Calculated properties

- Si(100)-2×1 with the dangling bond of every dimer atom saturated by one H, etch step (*Si)2(*SiH)SnF + HF(g) + H2O(g) → (*Si)2SnF2 + *SiH2 + H2O(g) (HF breaking the Sn-Si dimer bond, with H2O as the proton's relay; Sn in place of the reacting Si atom), lateral cell size: 1.18 nm²: r2SCAN+rVV10 Sn-F distance at the transition state (a bond that the reaction forms) 2.05 Å, O-H distance at the transition state (a bond that the reaction forms) 1.05 Å, Si-H distance at the transition state (a bond that the reaction forms) 1.95 Å, fluorine–hydrogen separation in the transition state for the bond that breaks 1.36 Å, oxygen–hydrogen separation in the transition state for the bond that breaks 1.13 Å, tin–silicon separation in the transition state for the bond that breaks 3.43 Å